Relaxed structures from a DFT study of TaBr5 adsorbed on Al-terminated Al3Ta(110) precovered with 5.0 C2H5 per nm²

They can include metastable forms and reference structures, such as a clean host or a free molecule. Learned potentials proposed many of the starting structures, and made any amorphous part.

A slab (Al66Br5C14H35Ta19), relaxed in rev-vdW-DF2 with the first 48 atoms held:
139
Lattice="10.8783 0 0 -2.7196 12.8247 0 0 0 30" pbc="T T F"
Al 1.36 2.138 6
Al 4.079 2.138 6
Al 6.799 2.138 6
Al 9.518 2.138 6
Al -1.36 6.412 6
Al 1.36 6.412 6
Al 4.079 6.412 6
Al 6.799 6.412 6
Al -1.36 10.687 6
Al 1.36 10.687 6
Al 4.079 10.687 6
Al 6.799 10.687 6
Al 0 0 7.36
Ta 2.72 0 7.36
Al 5.439 0 7.36
Ta 8.159 0 7.36
Ta 0 4.275 7.36
Al 2.72 4.275 7.36
Ta 5.439 4.275 7.36
Al 8.159 4.275 7.36
Al 0 8.55 7.36
Ta 2.72 8.55 7.36
Al 5.439 8.55 7.36
Ta 8.159 8.55 7.36
Al 1.36 2.138 8.72
Al 4.079 2.138 8.72
Al 6.799 2.138 8.72
Al 9.518 2.138 8.72
Al -1.36 6.412 8.72
Al 1.36 6.412 8.72
Al 4.079 6.412 8.72
Al 6.799 6.412 8.72
Al -1.36 10.687 8.72
Al 1.36 10.687 8.72
Al 4.079 10.687 8.72
Al 6.799 10.687 8.72
Ta 0 0 10.079
Al 2.72 0 10.079
Ta 5.439 0 10.079
Al 8.159 0 10.079
Al 0 4.275 10.079
Ta 2.72 4.275 10.079
Al 5.439 4.275 10.079
Ta 8.159 4.275 10.079
Ta 0 8.55 10.079
Al 2.72 8.55 10.079
Ta 5.439 8.55 10.079
Al 8.159 8.55 10.079
Al 9.501 2.134 11.341
Al -1.357 6.41 11.362
Al 4.088 6.408 11.371
Al -1.339 10.685 11.364
Al 4.09 10.695 11.365
Al 1.329 2.121 11.473
Al 4.056 2.14 11.462
Al 6.791 2.149 11.478
Al 1.368 6.405 11.498
Al 6.799 6.419 11.489
Al 1.379 10.7 11.501
Al 6.807 10.682 11.484
Ta 8.154 0.006 12.733
Ta -0.054 4.26 12.748
Ta 5.4 4.286 12.726
Ta 8.225 8.549 12.741
Ta 2.785 8.557 12.744
Ta -0.025 12.816 12.723
Al 8.138 12.777 12.945
Al 5.421 0.073 13.048
Al 8.101 4.318 12.965
Al 5.516 8.54 13.024
Al 0.08 8.563 13.017
Al 2.669 4.216 13.056
Al 9.474 2.132 13.922
Al -1.338 6.417 13.949
Al 4.097 6.389 13.951
Al -1.321 10.7 13.953
Al 4.105 10.702 13.95
Al 1.284 2.068 14.277
Al 4.042 2.115 14.286
Al 6.787 2.253 14.3
Al 6.809 6.405 14.35
Al 6.837 10.644 14.342
Al 1.398 10.702 14.35
Al 1.379 6.446 14.353
H 10.551 0.935 15.988
C 0.607 1.516 16.132
C 7.369 2.417 16.245
C 3.967 2.269 16.314
H 8.301 3.016 16.284
H 2.985 4.224 16.376
C 6.948 6.428 16.363
C 1.327 6.586 16.367
C 6.811 10.595 16.365
C 1.358 10.917 16.361
H 8.296 0.447 16.457
H 1.331 0.768 16.501
H 4.744 4.305 16.5
H 8.608 7.854 16.519
H 1.572 11.986 16.547
H 0.435 7.197 16.601
H 2.794 8.196 16.579
H 5.144 9.195 16.645
H -0.815 11.096 16.63
H 3.123 1.667 16.68
H 4.871 1.785 16.718
H 6.698 5.415 16.724
H 9.09 6.154 16.726
H 6.135 7.087 16.72
H 7.596 9.884 16.675
H 4.666 10.906 16.719
H 7.127 11.586 16.737
H 6.616 3.043 16.754
H -0.292 3.411 16.767
C 3.865 3.712 16.8
H 1.12 5.584 16.781
H 2.193 10.348 16.804
H 3.461 6.581 16.871
C 8.288 6.886 16.942
H -0.191 9.451 16.886
H 6.625 0.509 17.026
C 7.563 1.087 16.974
C 2.565 7.21 17.014
C 5.469 10.193 16.984
C 0.04 10.519 17.033
C 0.371 2.621 17.161
H 1.309 3.11 17.461
H 3.785 3.776 17.9
H 7.913 1.231 18.011
H 8.263 7.002 18.04
H -0.098 2.223 18.077
H 2.44 7.348 18.103
H 5.509 10.164 18.087
H 0.051 10.703 18.121
Br 8.743 4.07 19.435
Br 5.014 6.09 19.695
Br 5.626 2.678 20.035
Ta 6.792 4.776 20.717
Br 7.981 6.879 21.323
Br 6.608 4.157 23.058

A slab (Al66Br5C14H35Ta19), relaxed in rev-vdW-DF2 with the first 48 atoms held:
139
Lattice="10.8783 0 0 -2.7196 12.8247 0 0 0 30" pbc="T T F"
Al 1.36 2.138 6
Al 4.079 2.138 6
Al 6.799 2.138 6
Al 9.518 2.138 6
Al -1.36 6.412 6
Al 1.36 6.412 6
Al 4.079 6.412 6
Al 6.799 6.412 6
Al -1.36 10.687 6
Al 1.36 10.687 6
Al 4.079 10.687 6
Al 6.799 10.687 6
Al 0 0 7.36
Ta 2.72 0 7.36
Al 5.439 0 7.36
Ta 8.159 0 7.36
Ta 0 4.275 7.36
Al 2.72 4.275 7.36
Ta 5.439 4.275 7.36
Al 8.159 4.275 7.36
Al 0 8.55 7.36
Ta 2.72 8.55 7.36
Al 5.439 8.55 7.36
Ta 8.159 8.55 7.36
Al 1.36 2.138 8.72
Al 4.079 2.138 8.72
Al 6.799 2.138 8.72
Al 9.518 2.138 8.72
Al -1.36 6.412 8.72
Al 1.36 6.412 8.72
Al 4.079 6.412 8.72
Al 6.799 6.412 8.72
Al -1.36 10.687 8.72
Al 1.36 10.687 8.72
Al 4.079 10.687 8.72
Al 6.799 10.687 8.72
Ta 0 0 10.079
Al 2.72 0 10.079
Ta 5.439 0 10.079
Al 8.159 0 10.079
Al 0 4.275 10.079
Ta 2.72 4.275 10.079
Al 5.439 4.275 10.079
Ta 8.159 4.275 10.079
Ta 0 8.55 10.079
Al 2.72 8.55 10.079
Ta 5.439 8.55 10.079
Al 8.159 8.55 10.079
Al 9.5 2.134 11.34
Al -1.356 6.41 11.364
Al 4.089 6.409 11.37
Al -1.339 10.685 11.363
Al 4.09 10.695 11.365
Al 1.329 2.122 11.47
Al 4.056 2.139 11.463
Al 6.791 2.149 11.479
Al 1.369 6.405 11.499
Al 6.799 6.42 11.49
Al 1.379 10.699 11.5
Al 6.807 10.683 11.483
Ta 8.153 0.007 12.732
Ta -0.053 4.262 12.747
Ta 5.4 4.285 12.728
Ta 2.786 8.558 12.743
Ta 8.224 8.55 12.742
Ta -0.025 12.816 12.722
Al 8.138 12.776 12.941
Al 8.102 4.317 12.966
Al 5.517 8.542 13.027
Al 0.079 8.562 13.015
Al 5.42 0.074 13.05
Al 2.668 4.218 13.061
Al 9.476 2.129 13.923
Al 4.096 6.39 13.949
Al -1.338 6.417 13.952
Al -1.321 10.701 13.951
Al 4.106 10.704 13.951
Al 1.285 2.069 14.265
Al 4.038 2.115 14.293
Al 6.787 2.252 14.304
Al 6.806 6.399 14.347
Al 1.398 10.698 14.348
Al 6.838 10.651 14.342
Al 1.381 6.454 14.359
H 10.5 0.986 15.982
C 0.562 1.558 16.114
C 3.973 2.236 16.325
C 7.364 2.425 16.251
H 8.293 3.029 16.284
C 6.915 6.455 16.36
C 1.355 6.601 16.373
C 6.822 10.663 16.365
C 1.351 10.882 16.361
H 8.292 0.456 16.466
H 1.272 0.808 16.51
H 3.024 4.198 16.494
H 4.786 4.26 16.513
H 8.476 7.996 16.463
H 0.504 7.27 16.606
H 2.906 8.129 16.603
H -0.786 11.336 16.587
H 1.703 11.909 16.575
H 3.112 1.652 16.685
H 4.863 1.71 16.704
H -0.301 3.49 16.69
H 6.748 5.432 16.741
H 6.046 7.05 16.7
H 5.214 9.207 16.7
H 7.633 9.996 16.703
H 4.664 10.898 16.702
H 7.099 11.678 16.701
H 6.608 3.05 16.755
H 1.086 5.617 16.793
H 9.061 6.35 16.782
H -0.381 9.622 16.843
H 2.094 10.196 16.801
C 3.921 3.668 16.853
H 3.492 6.476 16.862
C 8.206 7.037 16.936
C 7.567 1.101 16.988
C 2.63 7.148 17.021
C 5.496 10.231 16.998
C -0.02 10.653 17.003
H 6.631 0.523 17.057
C 0.343 2.696 17.109
H 1.289 3.174 17.396
H 7.936 1.248 18.018
H -0.138 2.342 18.037
H 3.904 3.708 17.957
H 8.134 7.217 18.022
H 2.52 7.268 18.113
H 5.533 10.249 18.101
H -0.012 10.827 18.093
Br 8.618 4.256 19.409
Br -0.157 8.004 19.767
Br 1.102 4.806 20.134
Ta -1.046 5.931 20.707
Br 7.68 7.101 21.163
Br -0.712 5.5 23.069

A slab (Al66Br5C14H35Ta19), relaxed in rev-vdW-DF2 with the first 48 atoms held:
139
Lattice="10.8783 0 0 -2.7196 12.8247 0 0 0 30" pbc="T T F"
Al 1.36 2.138 6
Al 4.079 2.138 6
Al 6.799 2.138 6
Al 9.518 2.138 6
Al -1.36 6.412 6
Al 1.36 6.412 6
Al 4.079 6.412 6
Al 6.799 6.412 6
Al -1.36 10.687 6
Al 1.36 10.687 6
Al 4.079 10.687 6
Al 6.799 10.687 6
Al 0 0 7.36
Ta 2.72 0 7.36
Al 5.439 0 7.36
Ta 8.159 0 7.36
Ta 0 4.275 7.36
Al 2.72 4.275 7.36
Ta 5.439 4.275 7.36
Al 8.159 4.275 7.36
Al 0 8.55 7.36
Ta 2.72 8.55 7.36
Al 5.439 8.55 7.36
Ta 8.159 8.55 7.36
Al 1.36 2.138 8.72
Al 4.079 2.138 8.72
Al 6.799 2.138 8.72
Al 9.518 2.138 8.72
Al -1.36 6.412 8.72
Al 1.36 6.412 8.72
Al 4.079 6.412 8.72
Al 6.799 6.412 8.72
Al -1.36 10.687 8.72
Al 1.36 10.687 8.72
Al 4.079 10.687 8.72
Al 6.799 10.687 8.72
Ta 0 0 10.079
Al 2.72 0 10.079
Ta 5.439 0 10.079
Al 8.159 0 10.079
Al 0 4.275 10.079
Ta 2.72 4.275 10.079
Al 5.439 4.275 10.079
Ta 8.159 4.275 10.079
Ta 0 8.55 10.079
Al 2.72 8.55 10.079
Ta 5.439 8.55 10.079
Al 8.159 8.55 10.079
Al 6.787 2.132 11.341
Al -1.347 6.417 11.37
Al 4.077 6.404 11.358
Al -1.359 10.7 11.38
Al 6.809 10.699 11.384
Al 4.081 2.12 11.474
Al 1.351 2.151 11.462
Al 9.497 2.157 11.479
Al 1.364 6.404 11.494
Al 6.805 6.418 11.481
Al 1.347 10.666 11.474
Al 4.089 10.668 11.462
Ta 2.695 0.002 12.736
Ta -0.03 4.299 12.724
Ta 5.433 4.273 12.749
Ta 2.752 8.516 12.738
Ta 8.188 8.575 12.749
Ta 5.427 12.822 12.732
Al 2.697 4.231 12.996
Al 8.14 4.301 13.003
Al 0.045 8.553 13
Al 5.468 8.564 12.96
Al 2.701 12.69 13.005
Al -0.018 0.138 13.059
Al 6.78 2.107 13.923
Al -1.332 6.404 13.963
Al 4.09 6.412 13.95
Al -1.37 10.745 13.971
Al 6.83 10.738 14.011
Al 4.09 2.016 14.266
Al 1.345 2.187 14.3
Al 9.467 2.18 14.291
Al 1.373 6.405 14.349
Al 6.811 6.47 14.327
Al 1.325 10.649 14.332
Al 4.114 10.626 14.261
H 5.921 1.195 15.969
C 4.976 1.765 16.102
H -0.264 8.6 16.08
C 4.422 10.351 16.249
C 9.092 2.363 16.283
C 1.706 2.631 16.253
H 2.586 3.297 16.256
H 8.14 4.324 16.342
C 6.718 6.719 16.334
C 1.008 10.373 16.319
H 5.824 3.752 16.44
C 1.581 6.29 16.361
H 5.464 10.016 16.402
H -1.163 10.079 16.441
H 8.186 1.78 16.528
H 0.867 3.291 16.524
H 3.669 5.628 16.538
H 5.88 7.415 16.521
H 4.329 1.036 16.62
H 9.885 4.374 16.62
H 8.194 8.3 16.607
H 3.791 9.502 16.559
H 1.133 5.331 16.666
H 8.888 6.67 16.705
H 3.451 7.388 16.671
C -0.224 9.538 16.654
H 1.901 9.888 16.738
H 9.921 1.818 16.768
C 8.975 3.785 16.818
H 6.428 5.763 16.801
H 0.939 7.078 16.789
H 0.928 11.369 16.791
H 4.781 12.437 16.776
H 2.257 0.576 16.861
C 2.996 6.416 16.926
C 5.25 2.984 16.983
C 7.998 7.276 16.959
H 3.094 11.927 16.98
C 4.137 11.597 17.082
Br 7.628 11.672 17.096
C 1.857 1.512 17.286
H 4.319 3.461 17.325
H 0.884 1.256 17.724
H -0.272 9.27 17.725
H 5.828 2.714 17.884
H 8.797 3.81 17.908
H 3.025 6.328 18.027
H 2.518 1.806 18.119
H 7.946 7.306 18.061
H 4.316 11.425 18.157
Br 6.223 9.421 19.398
Br 9.043 0.826 19.648
Ta 7.468 11.5 19.633
Br -0.978 11.469 19.738
Br 7.325 11.365 22.102

A slab (Al66Br5C14H35Ta19), relaxed in rev-vdW-DF2 with the first 48 atoms held:
139
Lattice="10.8783 0 0 -2.7196 12.8247 0 0 0 30" pbc="T T F"
Al 1.36 2.138 6
Al 4.079 2.138 6
Al 6.799 2.138 6
Al 9.518 2.138 6
Al -1.36 6.412 6
Al 1.36 6.412 6
Al 4.079 6.412 6
Al 6.799 6.412 6
Al -1.36 10.687 6
Al 1.36 10.687 6
Al 4.079 10.687 6
Al 6.799 10.687 6
Al 0 0 7.36
Ta 2.72 0 7.36
Al 5.439 0 7.36
Ta 8.159 0 7.36
Ta 0 4.275 7.36
Al 2.72 4.275 7.36
Ta 5.439 4.275 7.36
Al 8.159 4.275 7.36
Al 0 8.55 7.36
Ta 2.72 8.55 7.36
Al 5.439 8.55 7.36
Ta 8.159 8.55 7.36
Al 1.36 2.138 8.72
Al 4.079 2.138 8.72
Al 6.799 2.138 8.72
Al 9.518 2.138 8.72
Al -1.36 6.412 8.72
Al 1.36 6.412 8.72
Al 4.079 6.412 8.72
Al 6.799 6.412 8.72
Al -1.36 10.687 8.72
Al 1.36 10.687 8.72
Al 4.079 10.687 8.72
Al 6.799 10.687 8.72
Ta 0 0 10.079
Al 2.72 0 10.079
Ta 5.439 0 10.079
Al 8.159 0 10.079
Al 0 4.275 10.079
Ta 2.72 4.275 10.079
Al 5.439 4.275 10.079
Ta 8.159 4.275 10.079
Ta 0 8.55 10.079
Al 2.72 8.55 10.079
Ta 5.439 8.55 10.079
Al 8.159 8.55 10.079
Al 9.5 2.133 11.341
Al -1.356 6.41 11.359
Al 4.088 6.409 11.369
Al -1.339 10.686 11.366
Al 4.09 10.695 11.366
Al 1.328 2.122 11.475
Al 4.056 2.139 11.465
Al 6.79 2.149 11.479
Al 1.369 6.404 11.498
Al 6.799 6.419 11.479
Al 1.378 10.7 11.502
Al 6.808 10.683 11.485
Ta 8.153 0.006 12.734
Ta -0.054 4.261 12.745
Ta 5.401 4.287 12.727
Ta 8.224 8.548 12.741
Ta 2.785 8.557 12.742
Ta -0.027 12.817 12.726
Al 8.137 12.779 12.949
Al 8.103 4.314 12.963
Al 5.514 8.546 13.021
Al 0.079 8.566 13.014
Al 5.418 0.074 13.052
Al 2.668 4.214 13.059
Al 9.474 2.13 13.924
Al -1.333 6.416 13.939
Al 4.094 6.391 13.948
Al -1.323 10.701 13.956
Al 4.103 10.703 13.953
Al 1.28 2.072 14.286
Al 4.036 2.113 14.296
Al 6.787 2.251 14.303
Al 6.81 6.404 14.315
Al 6.834 10.646 14.344
Al 1.381 6.452 14.353
Al 1.395 10.699 14.354
H 10.495 1.01 16.002
C 0.551 1.592 16.145
C 7.366 2.436 16.247
C 3.972 2.236 16.327
H 8.291 3.045 16.284
C 6.871 6.438 16.335
C 1.352 6.583 16.367
C 6.821 10.602 16.367
C 1.352 10.871 16.369
H 8.314 0.477 16.495
H 3 4.186 16.505
H 4.761 4.269 16.501
H 1.257 0.852 16.563
H 0.479 7.219 16.608
H 6.087 7.154 16.642
H 8.585 7.797 16.559
H 2.864 8.15 16.597
H 1.586 11.931 16.583
H 3.118 1.644 16.689
H 4.869 1.72 16.707
H 6.606 3.06 16.746
H -0.317 3.538 16.675
H 6.559 5.447 16.703
H 5.133 9.231 16.666
H 7.598 9.882 16.676
H 4.686 10.95 16.744
H -0.817 11.092 16.652
H 7.157 11.589 16.734
H 1.114 5.586 16.776
H 8.982 6.06 16.797
H -0.23 9.424 16.849
H 2.176 10.274 16.797
C 3.908 3.668 16.854
H 3.487 6.513 16.872
C 8.202 6.83 16.926
C 7.572 1.119 16.997
C 2.608 7.165 17.02
C 5.479 10.223 17.001
C 0.027 10.481 17.03
H 6.641 0.53 17.053
C 0.297 2.739 17.127
H 1.235 3.206 17.458
H 7.918 1.282 18.032
H -0.234 2.394 18.031
H 3.908 3.711 17.958
H 8.121 6.978 18.041
H 2.489 7.293 18.11
H 5.534 10.19 18.103
H 0.044 10.623 18.125
Br 8.065 4.345 19.573
Br -0.261 6.641 19.815
Br 5.759 6.886 19.763
Br 8.308 9.187 19.984
Ta 8.183 6.724 20.292
Br 8.127 6.518 22.683

A slab (Al66Br5C14H35Ta19), relaxed in rev-vdW-DF2 with the first 48 atoms held:
139
Lattice="10.8783 0 0 -2.7196 12.8247 0 0 0 30" pbc="T T F"
Al 1.36 2.138 6
Al 4.079 2.138 6
Al 6.799 2.138 6
Al 9.518 2.138 6
Al -1.36 6.412 6
Al 1.36 6.412 6
Al 4.079 6.412 6
Al 6.799 6.412 6
Al -1.36 10.687 6
Al 1.36 10.687 6
Al 4.079 10.687 6
Al 6.799 10.687 6
Al 0 0 7.36
Ta 2.72 0 7.36
Al 5.439 0 7.36
Ta 8.159 0 7.36
Ta 0 4.275 7.36
Al 2.72 4.275 7.36
Ta 5.439 4.275 7.36
Al 8.159 4.275 7.36
Al 0 8.55 7.36
Ta 2.72 8.55 7.36
Al 5.439 8.55 7.36
Ta 8.159 8.55 7.36
Al 1.36 2.138 8.72
Al 4.079 2.138 8.72
Al 6.799 2.138 8.72
Al 9.518 2.138 8.72
Al -1.36 6.412 8.72
Al 1.36 6.412 8.72
Al 4.079 6.412 8.72
Al 6.799 6.412 8.72
Al -1.36 10.687 8.72
Al 1.36 10.687 8.72
Al 4.079 10.687 8.72
Al 6.799 10.687 8.72
Ta 0 0 10.079
Al 2.72 0 10.079
Ta 5.439 0 10.079
Al 8.159 0 10.079
Al 0 4.275 10.079
Ta 2.72 4.275 10.079
Al 5.439 4.275 10.079
Ta 8.159 4.275 10.079
Ta 0 8.55 10.079
Al 2.72 8.55 10.079
Ta 5.439 8.55 10.079
Al 8.159 8.55 10.079
Al 9.501 2.133 11.341
Al -1.356 6.41 11.359
Al 4.088 6.409 11.369
Al -1.339 10.686 11.365
Al 4.09 10.695 11.366
Al 1.328 2.122 11.475
Al 4.056 2.139 11.465
Al 6.79 2.148 11.479
Al 1.369 6.404 11.498
Al 6.799 6.419 11.479
Al 1.379 10.7 11.502
Al 6.808 10.683 11.485
Ta 8.153 0.006 12.734
Ta -0.053 4.261 12.745
Ta 5.402 4.287 12.727
Ta 8.224 8.547 12.741
Ta 2.786 8.557 12.742
Ta -0.027 12.817 12.726
Al 8.137 12.778 12.95
Al 8.103 4.313 12.963
Al 5.515 8.545 13.021
Al 0.08 8.566 13.014
Al 5.419 0.073 13.051
Al 2.668 4.214 13.06
Al 9.475 2.13 13.924
Al -1.331 6.416 13.938
Al 4.096 6.391 13.948
Al -1.322 10.7 13.956
Al 4.104 10.703 13.953
Al 1.281 2.072 14.287
Al 4.037 2.113 14.296
Al 6.787 2.249 14.301
Al 6.812 6.404 14.314
Al 6.835 10.645 14.345
Al 1.383 6.452 14.354
Al 1.396 10.699 14.354
H 10.5 1.01 16.005
C 0.555 1.593 16.146
C 7.373 2.424 16.244
C 3.978 2.234 16.328
H 8.3 3.029 16.282
C 6.883 6.428 16.334
C 1.356 6.584 16.367
C 6.829 10.589 16.368
C 1.352 10.877 16.369
H 8.314 0.46 16.476
H 3.009 4.186 16.511
H 4.771 4.266 16.502
H 1.263 0.853 16.564
H 6.106 7.149 16.648
H 0.483 7.219 16.609
H 8.609 7.772 16.562
H 2.865 8.154 16.595
H -0.817 11.107 16.645
H 1.59 11.936 16.579
H 3.123 1.644 16.69
H 4.874 1.716 16.705
H 6.617 3.047 16.75
H -0.313 3.538 16.676
H 6.564 5.438 16.698
H 5.14 9.216 16.658
H 7.607 9.866 16.667
H 7.166 11.572 16.742
H 1.121 5.588 16.777
H 8.993 6.03 16.786
H 2.172 10.278 16.799
H 4.696 10.934 16.759
C 3.917 3.666 16.856
H 3.492 6.518 16.869
C 8.219 6.805 16.924
H -0.236 9.437 16.853
H 6.644 0.516 17.044
C 7.577 1.101 16.986
C 2.612 7.168 17.018
C 5.489 10.204 17.003
C 0.023 10.495 17.029
C 0.302 2.74 17.128
H 1.241 3.208 17.455
H 7.929 1.257 18.021
H -0.225 2.396 18.033
H 3.921 3.707 17.96
H 8.144 6.946 18.04
H 2.495 7.296 18.109
H 5.549 10.156 18.105
H 0.038 10.643 18.123
Br 8.068 4.314 19.572
Br -0.25 6.599 19.821
Br 5.772 6.863 19.758
Br 8.328 9.155 19.984
Ta 8.194 6.692 20.292
Br 8.132 6.485 22.683
